Simulation summary

Al8Mo3 [C2/m], stoichiometric crystal, cell with β = 101° | r2SCAN + transition-state theory with r2SCAN vibrations (remark: this method missed its lab check on diffusion in compounds; a lower path may exist) | Arrhenius activation energy of the a-axis net-transport diffusion coefficient (not the tracer one) of Mo at 300 °C 5.28 eV | log10 of the mass-transport (non-tracer) diffusion coefficient of Mo along the a axis in cm²/s at 100 °C -70.4 | log10 of the mass-transport (non-tracer) diffusion coefficient of Mo along the a axis in cm²/s at 300 °C -45.5 | log10 of the mass-transport (non-tracer) diffusion coefficient of Mo along the a axis in cm²/s at 400 °C -38.6 | pre-exponential factor of the net-transport (not tracer) diffusion coefficient of Mo along a 8 cm²/s | Va of D_Mo parallel to the a-axis (net-transport diffusivity, not tracer) 1.48 atomic volumes